[r²SCAN+rVV10] amorphous HfO2 with 6.7 OH groups/nm², surface Hf atom (bonded to 6 O, and to O of the adsorbate; 3.1 Å below the adsorbate-free surface's top heavy atom) beside the adsorbed product of the step O-HfCl3* + H2O → O-HfCl2(OH)* + HCl (earlier: HfCl4 binds at O-H and loses Cl as HCl), 0.84 nm⁻² coverage (remark: one small patch, and a learned potential made the glass; the product may have lower forms): shortest Hf–O bond length = 2.07 angstrom, longest Hf-O bond distance = 2.22 angstrom, length of the Hf-O bond to the adsorbed species = 2.25 angstrom